Calculations on the band of the Ge-H stretch of GeH2 bonded to two Si (the higher in wavenumber of 2 such; one mode per cell) at the reacting site before the step Cl* + H* → HCl(g) (with one atom from each of two neighbouring top atoms that aren't dimerised (GeH-Cl and GeH-H); each site atom also has an outer H) on otherwise H-passivated Si(001)-(2×1) surface (cell covering 2.4 square nanometres) with rev-vdW-DF2 (remark: not checked against measurements) yield an IR intensity per cell with the field normal to the surface of 1.5 km/mol.
With DFT (PBEsol), we obtain for the band of the bend of OH bonded to Si (the 2nd highest in wavenumber of 3 such; one mode per cell) at the reacting site after the step O-H* + SiMe2(NMe2)2 → O-SiMe(NMe2)2* + CH4 on Q³ α-cristobalite SiO2(101) surface (4.9 SiOH nm⁻²) (cell covering 1.6 square nanometres) (remark: not checked against measurements; the product may have lower forms) an IR intensity per cell with the field normal to the surface of 6.0 km/mol.